{"formula": "amorphous Si3N4 surface with 4.3 NH2 nm⁻² and 4.3 NH nm⁻²", "case": "MoCl5 adsorbed on a full inhibitor layer of benzotriazole (bound by benzotriazole + NH2* → C6H4N3* + NH3; 3.4 per nm²), 1.16 nm² supercell, gas pressure 10 Pa", "xc": "transition-state theory on HSE06-D3(BJ)//r2SCAN+rVV10", "remark": "not checked against measurements; one patch of a glass that a learned potential made; the slab has a lower form; with estimated vibrations", "lg θ_eq for molecular adsorption at 400 °C, with no reactions considered": -7.3}
{"formula": "interstitial oxygen near the interface between amorphous Al2O3 and the underlying amorphous InGa3Zn2O8", "case": "2.9 Å from interface 2 in a-Al2O3, bonded to 2 O for q = +2 and to 3 Al for q = -2", "xc": "DFT (r2SCAN)", "remark": "one site in one model; one charge is only metastable; the glass itself may hold the carrier; the same calculation in HSE06 missed its lab check", "(+2/+1) charge transition level above the VBM of amorphous InGa3Zn2O8 [eV]": -0.40}
{"formula": "gas-phase addition reaction of MoO2I2 with SiH4 giving MoH(O)(SiH3O)I2", "xc": "r2SCAN-D4//ωB97X-D3(BJ)", "remark": "not checked against measurements", "enthalpy of reaction at 298 K [kJ/mol]": -48.5}
{"formula": "bare (0001) face of cobalt", "case": "reaction Ru(tmm)(CO)3 → Ru(tmm)(CO)2* + CO* (Ru(tmm)(CO)3 = tricarbonyl(trimethylenemethane)ruthenium) at a full inhibitor layer of 3-hexyne (bound by hexyne → C6H9* + ½ H2; 3.4 per nm²), 1.47 nm² supercell, gas pressure 10 Pa", "xc": "transition-state theory on optB88-vdW//r2SCAN+rVV10", "remark": "not checked against measurements; from a constrained structure, not a true saddle; the top may be a constrained point on the way into the layer; with estimated vibrations", "log10(k/s⁻¹) from the adsorbed state at 250 °C": -11.2}